[r²SCAN] diplatinum silicide in I4/mmm, No. 139: formation energy per atom = -0.77 eV per atom [experiment: formation enthalpy = -213.4 kJ/mol]
[r2SCAN+rVV10] Y2TeI2 in R-3m, No. 166: intraband plasma frequency for b-axis polarisation = 3.80 eV, c-axis plasma frequency = 0.41 eV, maximum directional plasma frequency ω_p,max = 3.80 eV